According to DD-PBE0 on HSE06 geometries, the hafnium–silicon complex (Hf_Ge–Si_Ge) in alpha-quartz GeO2 (charge +1, spin 1/2, about C1 symmetry, nucleus: Ge with 4 O at 1.73 to 1.74 Å, 4.4 Å from the atom with the most spin) (remark: HSE06, which gave the structure, may spread the hole too far) has a quadrupole coupling eQVzz/h of ⁷³Ge of 10.5 MHz and a net spin on the atom (in its Voronoi cell) of 0.000 electrons.
At the r2SCAN on HSE06 geometries level, Be on C's site next to Ge on C's site in C [Fd-3m] (charge -1, spin 1/2, about C3v symmetry, nucleus: Ge with 3 C at 1.80 Å and 1 Be at 1.88 Å, part of the defect and with the most spin) shows a quadrupole coupling eQVzz/h of ⁷³Ge of 11.4 MHz and a net spin on the atom (in its Voronoi cell) of 0.270 electrons.